Computed values

Task: estimate the r²SCAN+U and HSE06 result for triclinic InV3O8 (P1, #1) (remark: signs depend on the cell's orientation).
Answer: piezoelectric coefficient d11 -10.5 pC/N, piezoelectric coefficient d12 2.5 pC/N, piezoelectric coefficient d13 4.8 pC/N, piezoelectric coefficient d14 1.4 pC/N, piezoelectric coefficient d15 6.8 pC/N and piezoelectric coefficient d16 3.8 pC/N

Task: estimate the r²SCAN result for half-Heusler titanium cobalt antimonide.
Answer: large-polaron binding energy for holes 17 meV and Fröhlich binding energy for electrons 21 meV